Compound  Case  Method  Remark  Result
(CH₃)₂NNH₂* → CH₃N(CH₂)NH₂* + H* on Ru(0001) with 1.9 chd per nm²  1.59 nm² cell, chd: 1,3-cyclohexadiene  rev-vdW-DF2  this method missed its lab check on clean surfaces' barriers  forward barrier E<sub>a</sub>,fwd, referenced to the adsorbed reactant 0.54 eV
gas-phase reaction Hf(NHMe)(OMe)3 → Hf(OMe)3 + NHMe  -  a collision-limit estimate on PBE0-D3(BJ)  not checked against measurements  log10 of an upper bound on the high-pressure rate constant in s⁻¹ at 200 °C -22.6; log10 of an upper bound on the high-pressure rate constant in s⁻¹ at 300 °C -15.2; log10 of an upper bound on the high-pressure rate constant in s⁻¹ at 400 °C -10.0
bare (111)-oriented Al  band of the C-C stretch of CH bonded to two C (mixed with the bend of CH bonded to two C; the highest in wavenumber of 4 such; one mode per cell) at the reacting site after the step RuCp2 → Ru(C5H5)* + C5H5*, 1.1 nm² per periodic cell  rev-vdW-DF2  the product may have lower forms  average length of the stretching bonds 1.401 angstrom
cyclo[CH(SiCl)CHCHCHCH]* ⟶ (Cp)* + SiCl* on Ti<sub>5</sub>Si<sub>3</sub>(0001) with mixed Si/Ti termination  -  r2SCAN+rVV10//rev-vdW-DF2  the same calculation in rev-vdW-DF2 missed its lab check; run without spin, with rev-vdW-DF2's change with spin added; the program warned about an electronic state; only an estimate, as no saddle converged  forward barrier E<sub>a</sub>,fwd, referenced to the adsorbed reactant 0.16 eV